Calculated properties

Formula  Symmetry  Case  Method  Remark  Result
InGaZnO4 in the amorphous phase  -  O atom (bonded to 1 In, 2 Ga and 1 Zn; 3.49 Å from the defect) at interstitial H (charge +1; as a hydroxyl; nearest metals In at 2.4 Å, In at 2.6 Å, Ga at 2.9 Å, In at 3.0 Å and Ga at 3.1 Å)  r2SCAN  such values missed their lab check; a learned potential made the glass  oxygen-17 quadrupolar coupling C_Q 3.06 MHz; asymmetry parameter η of the electric field gradient tensor 0.44
gaseous WH2F3  -  name: trifluorodihydridotungsten  ωB97X-D3(BJ)  -  centre-to-ligand W–H distance 1.679 Å; shortest center-to-ligand W-F distance 1.819 Å; center-to-ligand d_max(W–F) 1.884 Å; θ_min(F–W–F) 105 deg; max. bond angle F-W-F 149 deg; smallest ∠(F–W–H) 83 deg
amorphous In2O3  -  O atom (bonded to 4 In; 2.28 Å from the defect) at interstitial H (charge +1; as a hydroxyl; nearest metals In at 2.5 Å, In at 2.5 Å, In at 2.6 Å, In at 2.7 Å and In at 2.8 Å)  HSE06 on r2SCAN geometries  such values missed their lab check; a learned potential made the glass  oxygen-17 quadrupolar coupling C_Q -2.85 MHz
4H-SiC  P63mc  Ru on Si's site, 4H polytype, hexagonal (h) Si site, neutral  HSE06  from a small supercell, whose images affect the defect strongly  d_Ru–C (3 nearest C) 1.97 Å; Ru–C stretching force constant for the 3 nearest C neighbors 11.8 eV/Å²; 4th shortest Ru–C interatomic distance 2.00 Å; bond-stretching force constant k between Ru and its 4th closest C atom 12.1 eV/Å²
hydrogenated amorphous silicon-carbon alloy (a-SiC:H) with 42 at.% H (model composition Si40C44H60)  -  reaction Si-H + H2O → Si-OH + H2 of one molecule with one Si-H bond, at one 1.49 Å bond picked for a low transition state, with the attacked Si bonded to H at 1.49, C at 1.86, C at 1.90 and C at 1.92 Å, and the leaving H to 1 Si  r2SCAN+rVV10  not checked against measurements; the glass is a bond-switching model  encounter complex energy relative to the infinitely separated molecule and glass -0.43 eV
RuAl(110) slab, initially bare, with N surface coverage of 12.0 atoms per square nanometre  -  1.00 nm² cell  r2SCAN+rVV10  a rebuilt layer, which a real surface needn't reach; from a provisional projection; r2SCAN+rVV10's magnetism here may be an artefact  mean ICOHP of the intact Al–Ru back bonds before modification, for surface Al bonded to 1 N of the added atoms -1.71 eV; mean ICOHP per intact Al–Ru back bond in the modified surface, surface Al carrying 1 added N -1.55 eV
elementary step Ru(C2H4)F4* + * → RuF4* + C2H4* on Ru(0001)  -  -  rev-vdW-DF2  this method missed its lab check  transition-state energy relative to the adsorbed reactant 0.64 eV
second intermediate in the aqueous cleavage of the Si-H bond of Si(OSiH3)3-H (a cluster model of silicon's native oxide) by NH2O⁻  -  3 further explicit waters, etchant at 1 mol/L, associative path; at this point: adduct  ωB97M-V/SMD//B3LYP-D4  -  Si–H(leaving group) Wiberg bond index 0.70; IAO net charge q(Si) of the central atom 1.56 e; IAO charge q(H) of the leaving atom -0.32 e
interstitial H in amorphous In-Zn oxide (In:Zn = 1:3)  -  153-atom sample no. 4  r2SCAN  a learned potential made the glass; the activation energy is too high, to judge by measurements  long-range diffusion barrier relative to the most stable site, q = +1 1.06 eV
gaseous GeMe2(OMe)  -  name: methoxodimethylgermanium  ωB97X-D3(BJ)  -  energy of zero-point vibrations 3.127 eV
loss of Br⁻ from MoOBr on gas-phase electron attachment to leave neutral MoO  -  -  PBE0-D3(BJ)//ωB97X-D3(BJ)  not checked against measurements  0 K thermochemical threshold energy 0.80 eV
SiO2 (amorphous, surface OH: 4.1 nm⁻²)  -  band of the umbrella of CH3 bonded to O (2 modes per cell) at the reacting site after the step O-H* + SiPh(OMe)3 → O-SiPh(OMe)2* + MeOH, 1.5 nm² cell  PBEsol  not checked against measurements; one small patch, and a learned potential made the glass; the product may have lower forms; rough, from few k-points  sum of the two in-plane components of the infrared intensity per cell 1.9 km/mol
NH2NH adsorbed on Rh(111) precovered with 2.0 CH2CHCH2 per nm²  -  1.01 nm² cell  rev-vdW-DF2  this method missed its lab check on clean surfaces  formation energy relative to NH3(g) and H2(g) 0.75 eV; ΔΔE_ads vs. clean surface (positive = weaker binding) 0.30 eV
diamond cubic Si  Fd-3m  Al on Si's site next to a vacancy of Si, charge -1, spin 1, about D3d symmetry, nucleus: Al with 6 Si at 2.74 to 2.76 Å, part of the defect, 2.74 Å from the atom with the most spin  HSE06  the ground state is unsure  ²⁷Al C_Q 1.90 MHz; η_Q 0.00; net spin within the atom's Voronoi cell 0.026 electrons; s contribution to the site's PAW-sphere spin magnetisation -0.017 electrons; PAW-sphere p spin population of the atom -0.021 electrons; N_d↑ − N_d↓ in the atom's PAW sphere 0.023 electrons
the aqueous cleavage of the Ga-P bond of Ga(OH)2(H2O)-PH2 (a cluster model of GaP) by water  -  1 further explicit water, in pure water, hydrolysis  ωB97M-V/SMD//B3LYP-D4  this method missed its lab check; includes the metal's uptake of water; the metal may hold too few waters  ΔG(separated reactants → reactant complex) at 25 °C 2.4 kJ mol⁻¹; Gibbs energy of the first transition state relative to the separated reactants (3 H transfers, 25 °C) 75.2 kJ/mol; Gibbs free energy of the intermediate (bond intact, no new ligand other than water on the metal) relative to the separated reactants at 25 °C 21.2 kJ mol⁻¹; Gibbs energy of the second transition state relative to the separated reactants (Ga-O forms and Ga-P breaks, 25 °C) 51.3 kJ/mol; G(product complex) − G(separated reactants) at 25 °C 4.4 kJ mol⁻¹
rutile TiO2 supercell (16 formula units) with 1 Be substituting for Ti and 2 F for O  -  lowest arrangement found, stress-free, space group P1, the ideal rutile cell's axes a ≤ b  PBEsol  the same calculation in PBEsol on the r2SCAN+rVV10 structure missed its lab check; the rutile cell is partly reconstructed; the rutile cell can't hold a distortion that may lower it  electronic dielectric constant along a 6.53; ε_∞ along b 6.66; optical permittivity ε_∞ along c 7.58